HgZn₅S₅Se (space group P3m1) | PBEsol+D3 | CBM effective mass: 0.13 mₑ
TiSiC₂ (space group P6₃mc) | DFT (PBEsol) | CBM effective mass: 0.36 mₑ
Na₂TeCl₄I₂ (space group I4/m) | r²SCAN-L (remark: doubtful) | CBM effective mass: 0.19 mₑ
ordered Hf₀.₂₅Zr₀.₇₅S₀.₂₅Se₁.₇₅ (space group P3m1) | r²SCAN+D3(BJ) | CBM effective mass: 0.55 mₑ
ordered Sb₂Te₂Se₀.₅S₀.₅ (space group P2/m) | r²SCAN+rVV10 (remark: doubtful: the gap is so narrow that the bands may be inverted) | CBM effective mass: 0.08 mₑ
ordered LiBa₀.₅Ca₀.₅P (space group P3̄m1) | optB88-vdW | CBM effective mass: 0.46 mₑ
ordered In₀.₂₅Al₀.₅Ga₀.₂₅As₀.₂₅Sb₀.₇₅ (space group Pm) | r²SCAN+D3(BJ) | CBM effective mass: 0.15 mₑ
ordered Cd₀.₄Zn₀.₆Te (space group I4̄m2) | rVV10 | CBM effective mass: 0.05 mₑ